C + Ti system (two neutral atoms in free space), lowest-energy spin-unrestricted solution found by scalar-relativistic ωB97M-V (remark: unlike r2SCAN's) => N_α − N_β at R = 0.4 Å 2, N_α − N_β at R = 0.45 Å 2, N_α − N_β at R = 0.5 Å 2
bare Co(0001), ordered monolayer of the phosphonic acid C11H23O3P (R-PO(OH)2 → RPO3H* + ½ H2, R = undec-10-enyl), 4.76 molecules per nm², 1 per cell by rev-vdW-DF2 (remark: not checked against measurements; uncertain by about 0.2 μB) => change in slab spin moment due to the molecular overlayer (ferromagnetic state) 0.0 μB per molecule
fluorite-type NiSi2 by r2SCAN + Boltzmann transport with electron-phonon scattering (remark: this method missed its lab check on Hall coefficients for a constant mean free path) => ordinary Hall effect (OHE) coefficient at 295 K (weak field, negative for electrons) 3.21 ×10⁻¹⁰ m³/C, Hall mobility limited by electron-phonon scattering at T = 295 K 28 cm² V⁻¹ s⁻¹
CHOH* on CH2CHCH2-precovered Rh(111), 3.0 CH2CHCH2 nm⁻², 1.01 nm² of surface per periodic cell by rev-vdW-DF2 (remark: this method missed its lab check on clean surfaces) => formation energy relative to CH4(g), H2O(g) and H2(g) 1.31 eV, adsorption energy relative to that on the clean surface (positive = destabilized) 0.11 eV
gas-phase DI channel e⁻ + ZrH2F2 → 2e⁻ + ZrHF2⁺ + H by B2GP-PLYP-D3(BJ)//ωB97X-D3(BJ) (remark: not checked against measurements) => 0 K thermochemical threshold energy 10.79 eV
a-SiC:H with 42 at.% H (modeled as Si40C44H60), reaction Si-Si + H2 → Si-H + H-Si of one molecule with one Si-Si bond, one 2.4 Å bond screened for low saddle-point energy, nearest neighbours 3 C plus 1 Si for the attacked Si and 3 C plus 1 Si for the leaving Si, whose remaining bonds lie 96°, 101° and 118° from this one by transition-state theory on r2SCAN+rVV10 (remark: not checked against measurements; the glass is a bond-switching model; other bonds change too; may be several orders of magnitude too high; the highest of 2 saddles; no tunnelling or back reaction) => log10 of the first-order rate constant in s⁻¹ at 25 °C for a molecule adjacent to the bond -25.1, log₁₀ k_eff (effective rate per bond in s⁻¹, equilibrium with 1 bar gas, 25 °C) -27.5
a-InGaZnO4 obtained at a quenching rate of 270 K ps⁻¹, O atom (bonded to 1 In and 3 Ga; to 1 In and 2 Ga without the defect; 2.65 Å from the defect) at an O vacancy (charge 0; the missing O was bonded to 1 Ga and 2 Zn; nearest metals Ga at 1.5 Å, Zn at 1.7 Å, Zn at 1.9 Å, Ga at 2.7 Å and Ga at 2.7 Å) by DFT-r2SCAN (remark: not checked against measurements; a learned potential made the glass; includes a lasting rearrangement of the glass; with the core hole its sign may differ) => initial-state chemical shift of the O 1s binding energy from its mean in the defect-free film -0.38 eV, ΔE_B(O 1s, initial state) with respect to the same site in the defect-free cell 0.03 eV
a-Al2O3 (7.2 OH/nm²), C atom (in a molecule with no bond to the surface; bonded to 3 F and C) of intact adsorbed CF3COOH, surface coverage 0.90 nm⁻² by r2SCAN ΔSCF on r2SCAN+rVV10 geometries (remark: its lab check passed, but had no case like this; one small patch, and a learned potential made the glass; the surface is metastable, as it has a lower form; at best metastable, as a reacted form is lower) => C 1s core ionization energy (relative to the vacuum level of the surface with no adsorbate, calibrated using one experimental peak) 297.98 eV
reaction Ir(acac)* → Ir* + acac* on Si-terminated IrSi(011) (axes b < a < c), acac: acetylacetonate by rev-vdW-DF2 (remark: this method missed its lab check; the barrier may be too low, as DFT didn't follow the whole path) => activation barrier relative to the adsorbed reactant 0.82 eV
gas-phase dissociation SiMe2(SiMe3) → SiMe2 + SiMe3 by PBE0-D3(BJ)//ωB97X-D3(BJ) (remark: not checked against measurements) => bond dissociation energy at 0 K 2.52 eV
amorphous In-Zn oxide (In:Zn = 2:1), In atom (with a share of the trapped electrons; neighbours O at 2.12, 2.24, 2.31 and 2.32 Å; nearest metal In at 3.04 Å; 1.41 Å from the defect) at an O vacancy (charge 0; the missing O was bonded to 3 In; nearest metals In at 1.4 Å, In at 2.1 Å, In at 2.4 Å, In at 3.3 Å and In at 3.3 Å) by DFT-r2SCAN (remark: a learned potential made the glass) => sphere-projected s population difference for the same atom (defective minus defect-free) 0.18
gas-phase electron-impact dissociative ionization e + Si(OH)3 → Si(OH)2⁺ + OH + 2e by CCSD(T)//ωB97X-D3(BJ) (remark: not checked against measurements) => 0 K thermochemical threshold energy 12.53 eV